Computed values

According to DD-PBE0 on HSE06 geometries, F at an interstitial site next to a Ga-for-Zr substitution in monoclinic zirconia in P21/c (charge -1, spin 1/2, about C1 symmetry, nucleus: O with 1 O at 2.07 Å and 3 Zr at 2.22 to 2.27 Å, part of the defect and with the most spin) (remark: this charge is never the stable one) has an isotropic ¹⁷O HFCC of -51.0 MHz, a ¹⁷O anisotropic hfi parameter (A∥ − a)/2 of -98.1 MHz, a ¹⁷O quadrupole coupling constant of -9.11 MHz and a N↑ − N↓ in the atom's Voronoi cell of 0.615 electrons.
According to r2SCAN on HSE06 geometries, Ga on Hf's site next to interstitial H in HfZrO4 in Pc (polar orthorhombic phase, Hf and Zr in alternate (001) planes, charge -1, spin 1/2, about C1 symmetry, nucleus: O with 1 Hf at 1.98 Å and 1 Zr at 2.04 Å, 2.47 Å from the atom with the most spin) (remark: this charge is never the stable one; in a test radical the isotropic part was over 25% off the all-electron value) has an isotropic ¹⁷O HFCC of -45.3 MHz and a ¹⁷O anisotropic hfi parameter (A∥ − a)/2 of -5.52 MHz.